First-principles data

## PbPd3 (I4/mmm)
r²SCAN with the coupling to phonons results
linear specific heat coefficient at the r2SCAN level: 3.89 mJ/(mol K²)

## ReBe4Si (F-43m)
r²SCAN with the coupling to phonons results
linear specific heat coefficient at the r2SCAN level: 8.58 mJ/(mol K²)

## Nb3Te (Pm-3n)
r²SCAN with the coupling to phonons results
linear specific heat coefficient at the r2SCAN level: 7.77 mJ/(mol K²)

## SrCd2Si2 (I4/mmm)
r²SCAN with the coupling to phonons results
linear specific heat coefficient at the r2SCAN level: 2.77 mJ/(mol K²)

## IrRuSc2 (Fm-3m)
r²SCAN with the coupling to phonons results
linear specific heat coefficient at the r2SCAN level: 4.89 mJ/(mol K²)

## ZrAs (Fm-3m)
r²SCAN with the coupling to phonons results
linear specific heat coefficient at the r2SCAN level: 4.57 mJ/(mol K²)

## KPtTl (Pnma)
r²SCAN with the coupling to phonons results
linear specific heat coefficient at the r2SCAN level: 2.60 mJ/(mol K²)

## Li2SrGe2 (I4/mmm)
r²SCAN with the coupling to phonons results
linear specific heat coefficient at the r2SCAN level: 5.12 mJ/(mol K²)

## CaYAl2Si2 (P-6m2)
r²SCAN with the coupling to phonons results
linear specific heat coefficient at the r2SCAN level: 7.47 mJ/(mol K²)

## NbTi4N5 (I4/m)
r²SCAN with the coupling to phonons results
linear specific heat coefficient at the r2SCAN level: 15.77 mJ/(mol K²)

## NaLaCu2Sb2 (P-6m2)
r²SCAN with the coupling to phonons results
linear specific heat coefficient at the r2SCAN level: 3.15 mJ/(mol K²)

## Tc2ThSi2 (I4/mmm)
r²SCAN with the coupling to phonons results
linear specific heat coefficient at the r2SCAN level: 18.94 mJ/(mol K²)